Computed values

Calculations on missing oxygen atom in the amorphous InGaZnO4 network (sample #6, 168 atoms) with HSE06 hybrid DFT (remark: a learned potential made the glass; not checked against measurements) yield an activation energy for long-range migration out of the deepest trap site, charge +2 of 1.41 eV.